Computed values

Na3Bi2MnSe6 (P-1)
functional: r2SCAN+rVV10
nearest neighbours (Mn–Se): 2.57 Å
nearest neighbours (Bi–Se): 2.87 Å
nearest neighbours (Na–Se): 2.88 Å

orthorhombic Y-Pd-Sn compound Y2PdSn6 (#65)
functional: DFT-r2SCAN
nearest neighbours (Pd–Sn): 2.77 Å
nearest neighbours (Sn–Sn): 2.96 Å
nearest neighbours (Y–Sn): 3.19 Å

Ba2NiRuGa6 (R-3m)
functional: DFT-r2SCAN
nearest neighbours (Ni–Ga): 2.40 Å
nearest neighbours (Ru–Ga): 2.45 Å
nearest neighbours (Ba–Ga): 3.43 Å

LaTi2Ir2 (I4/mmm)
functional: DFT-r2SCAN
nearest neighbours (Ti–Ir): 2.55 Å
nearest neighbours (La–Ir): 3.33 Å

rhombohedral Ni-Rh compound Ni3Rh2 (#166)
functional: DFT-r2SCAN
nearest neighbours (Ni–Ni): 2.46 Å
nearest neighbours (Ni–Rh): 2.58 Å

tetragonal Zn3I2Cl4 (#115)
functional: r2SCAN+rVV10
nearest neighbours (Zn–Cl): 2.30 Å
nearest neighbours (Zn–I): 2.58 Å

tetragonal Ti4LaSr2NaO12 (#111)
functional: DFT-r2SCAN
nearest neighbours (Ti–O): 1.94 Å
nearest neighbours (La–O): 2.53 Å
nearest neighbours (Sr–O): 2.59 Å
nearest neighbours (Na–O): 2.60 Å

Rb2YBiS4 (P2/m)
functional: r2SCAN+rVV10
nearest neighbours (Y–S): 2.77 Å
nearest neighbours (Bi–S): 2.84 Å
nearest neighbours (Rb–S): 3.27 Å

tetragonal V-Ni compound VNi8 (#139)
functional: DFT-r2SCAN
nearest neighbours (Ni–Ni): 2.45 Å
nearest neighbours (V–Ni): 2.46 Å

monoclinic potassium terbium thulium sulfide K2TbTmS4 (#10)
functional: r2SCAN+rVV10
nearest neighbours (Tm–S): 2.72 Å
nearest neighbours (Tb–S): 2.76 Å
nearest neighbours (K–S): 3.14 Å

tetragonal MgK2SiSe4 (#121)
functional: r2SCAN+rVV10
nearest neighbours (Si–Se): 2.30 Å
nearest neighbours (Mg–Se): 2.60 Å
nearest neighbours (K–K): 3.28 Å

cubic Y-Mg-Cu-Zn compound YMgCuZn (#216)
functional: DFT-r2SCAN
nearest neighbours (Mg–Cu): 2.90 Å
nearest neighbours (Mg–Zn): 2.90 Å
nearest neighbours (Y–Cu): 2.90 Å

RbKTeO4 (Ama2)
functional: DFT-r2SCAN
nearest neighbours (Te–O): 1.82 Å
nearest neighbours (K–O): 2.70 Å
nearest neighbours (Rb–O): 2.81 Å

Bi2Te2S (P21/m)
functional: r2SCAN+rVV10
nearest neighbours (Bi–S): 2.71 Å
nearest neighbours (Bi–Te): 3.03 Å

TaMnRh6 (P4/mmm)
functional: DFT-r2SCAN
nearest neighbours (Mn–Rh): 2.71 Å
nearest neighbours (Rh–Rh): 2.71 Å
nearest neighbours (Ta–Rh): 2.72 Å

C15H13N3O2 (Pc)
functional: r2SCAN+rVV10
nearest neighbours (H–N): 1.03 Å
nearest neighbours (C–H): 1.08 Å
nearest neighbours (O–N): 1.24 Å
nearest neighbours (C–N): 1.30 Å
nearest neighbours (C–C): 1.35 Å